Calculated properties

At the r2SCAN+rVV10 level, the band of the bend of OH bonded to Si (mixed with the bend of OH bonded to B; one mode per cell) at the reacting site after the step B-O-H* + Hf(NMe2)4 → B-O-Hf(NMe2)3* + HNMe2 (earlier: BCl3 binds at O-H and loses Cl as HCl, then H2O replaces the grafted group's Cl with OH, releasing HCl (twice)) on Q³ α-cristobalite SiO2(101) surface (4.9 SiOH nm⁻²) (simulation cell of 1.6 nm²) (remark: such values missed their lab check in r2SCAN+rVV10; the product may have lower forms) shows a harmonic frequency of 1088 cm^-1.
At the PBEsol at r2SCAN's lattice level, the Si–N complex (Si_La–N_O) in A-type La2O3 (charge -2, at a 6-fold site of O, C1 but nearly Cs symmetry, local vibrational mode: the highest of 3, mainly a stretch of Si-N) (remark: its lab check passed, but had no case like this) shows a harmonic vibrational frequency of 645 cm^-1.